DFT results

When N_O with added H near the a-Al2O3/a-InGa3Zn2O8 interface (z = 6.3 Å into amorphous InGa3Zn2O8, with z = 0 at interface 1) is calculated with TASK (remark: one site in one model; a metastable level in HSE06; the glass itself may hold the carrier; includes a wider rearrangement of the stack; an unsure charge correction; the same calculation in HSE06 missed its lab check), the Fermi level above the amorphous InGa3Zn2O8 VBM at which charge states +3 and +2 have equal formation energy is 1.96 eV.